Computed values

- Cd2Sn2S3Se in Cm: SevenNet-l3i5 (machine-learned potential) (remark: without LO-TO splitting) maximum zone-center phonon frequency (no LO-TO splitting) 240 cm-1